{"formula": "a single Sb adatom on Ni(111)", "xc": "RPBE", "nearest-neighbor Ni distance at the lowest-energy site [Å]": 2.49, "height above the topmost atom of the clean surface at the most stable adsorption site [Å]": 2.01, "Bader charge at the lowest-energy site [e]": 0.24, "abs(μ_spin) on the adatom (Hirshfeld, lowest site) [μB]": 0.01, "E_hcp − E_fcc [eV]": 0.011}
{"formula": "a single Hf adatom on bare NiSi(010), in the setting Pnma, whose b is the shortest axis", "xc": "r2SCAN+rVV10", "remark": "a lower site may have been missed; the thin slab distorts; the surface is metastable, as it has a lower form", "minimum adatom–Ni distance at the TS of the lowest-barrier hop [Å]": 2.55, "Δz from the clean surface's topmost atom, at the saddle point of the hop with the lowest activation energy [Å]": 0.84, "Bader charge at the transition state for the most favourable hop [e]": 1.48, "Hirshfeld spin moment (absolute value) of the diffusing adatom at the top of the lowest hopping barrier [μB]": 0.00}
{"formula": "a single Ag adatom on bare NiAl(110)", "xc": "r2SCAN+rVV10", "nearest-neighbor Ni distance at the lowest-energy site [Å]": 2.54, "height above the topmost atom of the clean surface at the most stable adsorption site [Å]": 1.85, "Bader charge at the lowest-energy site [e]": -0.20, "abs(μ_spin) on the adatom (Hirshfeld, lowest site) [μB]": 0.00}